DFT results

Si:As (34 nm, 4×10²⁰ cm⁻³) on Si:B (5×10¹⁸ cm⁻³) annealed for 0.075 s at 1150 °C with 2.3× interstitials; VASP (r²SCAN) with the Fermi model; extent of dopant drive-in 7.18 nm; sheet resistance 202 Ω/sq; junction abruptness 1.41 nm/decade; N_active at the surface 15.9 10¹⁹ cm⁻³
boron-doped silicon (1×10¹⁸ cm⁻³) topped by 40 nm doped with phosphorus to 5×10²⁰ cm⁻³, after a drive-in of 0.001 s at 1210 °C; our DFT code (PBEsol); extent of dopant drive-in 3.02 nm; sheet resistance 124 Ω/sq; junction abruptness 0.458 nm/decade; N_active at the surface 35.8 10¹⁹ cm⁻³